First-principles data

Compound; System; Functional; Remark; Zero-point vibrational energy (ZPVE) correction to the forward barrier height, with H [eV]; ZPE correction to the forward barrier (D) [eV]; Zero-point energy correction to the reverse barrier for hydrogen [eV]; ZPE(transition state) − ZPE(final state) for deuterium [eV]; ZPE(final state) − ZPE(initial state), H isotope [eV]; ZPE(final state) − ZPE(initial state), D isotope [eV]
near-interface V_O at Si(001)/SiO₂, interface model 3; 0.9 Å into the Si from interface 1, total charge 0, reaction: Si-Si + H2O → Si-OH + H-Si; DFT-r2SCAN; "one path at one site in one model; the bonds that change differ from those named; the reactants have a lower arrangement; only H's modes are counted, with one too many at the saddle; not checked against measurements"; -0.060; -0.043; 0.046; 0.033; -0.106; -0.075